{"formula": "amorphous SiO2 bearing F, in a rearranged configuration", "case": "one impact of a neutral 25 eV Xe atom, perpendicular impact, aimed 0.56 Å laterally from a F atom lying 1.4 Å beneath the top and 0.92 Å from a Si atom 2.3 Å beneath the top, 0 K slab", "xc": "r²SCAN molecular dynamics", "remark": "the slab is thin for this impact; one trajectory, not a mean; a learned potential made the glass", "largest depth attained by Xe along the inward normal from the uppermost host atom (negative above it) [Å]": 2.71}